elementary step AlH2(N(CH3)3)* → AlH(N(CH3)3)* + H* over the Ir(111) slab
functional: r2SCAN+rVV10//rev-vdW-DF2
remark: this method puts whole depositions too far uphill; a bond is so stretched that an adsorbate may be little more than its pieces
reaction energy with each species adsorbed separately: 0.01 eV

a-Si3N4 surface bearing 4.3 NH2 groups and 4.3 NH groups per nm², reaction [C2H3O2]* + Mo(NMe2)4 → NMe2* + [C2H3O2]Mo(NMe2)3 (Mo(NMe2)4 = tetrakis(dimethylamido)molybdenum) at a full inhibitor layer of acetic acid (bound by AcOH + NH2* → C2H3O2* + NH3; 4.3 per nm²), less one molecule per cell,, 1.16 nm² cell, gas at 10 Pa
functional: transition-state theory on optB88-vdW//r2SCAN+rVV10
remark: not checked against measurements; an unconfirmed saddle; its edge-sharing tetrahedra may be unusually reactive; one patch of a glass that a learned potential made; the slab has a lower form; with estimated vibrations
log10 of the net rate per site in s⁻¹ at 150 °C, ignoring competing reactions: -20.7
log10 of the net rate per site in s⁻¹ at 250 °C, ignoring competing reactions: -17.7
log10 of the net rate per site in s⁻¹ at 350 °C, ignoring competing reactions: -15.6

interstitially incorporated Cu in amorphous Hf2Si2O5N2, Fermi level at mid-gap
functional: PBEsol on r2SCAN geometries
remark: not checked against measurements; a learned potential made the glass
energetically favored charge state: 1 e

alpha-quartz SiO2 (space group P3221), interstitial O next to interstitial O, charge -1, spin 1/2, about C1 symmetry, nucleus: O with 1 O at 1.31 Å and 1 Si at 2.03 Å, part of the defect and with the most spin
functional: DD-PBE0 on HSE06 geometries
¹⁷O hyperfine coupling (A_xx + A_yy + A_zz)/3: -62.6 MHz
anisotropic ¹⁷O hyperfine coupling constant b (A∥ = a + 2b): -94.7 MHz
net unpaired spin inside the atomic Voronoi polyhedron: 0.531 electrons

gas-phase reaction GeH3(OH) → GeH3 + OH
functional: PBE0-D3(BJ)
R(Ge-O_LG) in the reactant, LG = leaving group: 1.780 Å
total WMBO to the leaving ligand: 0.81
relaxed force constant of the dissociating bond: 380 N/m
net charge on the dissociating ligand in the undissociated reactant from Bader analysis: -0.64 e
unrelaxed electronic dissociation energy: 417 kJ/mol

otherwise bare Si(001)-(2×1), reaction B(C2H5)2* → BC2H5* + H* + C2H4(g) (β-hydride elimination; the group's β H atom goes to a surface Si atom that is two bonds from its site) at the two atoms of one dimer (Si-B(C2H5)2 and Si-H), 2.36 nm² cell
functional: r2SCAN+rVV10
remark: not checked against measurements; the path was followed in a higher electronic state; the saddle covers only part of the step
activation energy: 1.59 eV
reverse activation barrier measured from the adsorbed final state: 0.92 eV
overall energy barrier including desorption (largest rise from any state to a later one): 2.27 eV

perovskite SrTiO3 with 2 Ga for Ti and 1 O vacancy in 8 formula units, lowest arrangement found, stress-free, space group Pmm2
functional: HSE06 on r2SCAN+rVV10 geometries
remark: not checked against measurements; its symmetry isn't settled
calculated E_gap: 3.34 eV

a-In-Ga-O (cation ratio In:Ga = 1:1), O atom (bonded to 1 In and 2 Ga at 1.90 to 2.24 Å), defect-free, quenched sample 1
functional: HSE06 on r2SCAN geometries
remark: such values missed their lab check; a learned potential made the glass
¹⁷O QCC (C_Q): 6.05 MHz